DFT results

Ca<sub>6</sub>Ni<sub>5</sub>O<sub>15</sub> [P2<sub>1</sub>, #4], at T = 300 K by r2SCAN+U → 50% thermal conductivity accumulation frequency 61 cm-1, 90% thermal conductivity accumulation frequency 156 cm-1
BaCaPb [Pnma], at 600 K by DFT (r2SCAN) → 50% thermal conductivity accumulation frequency 33 cm-1, 90% thermal conductivity accumulation frequency 55 cm-1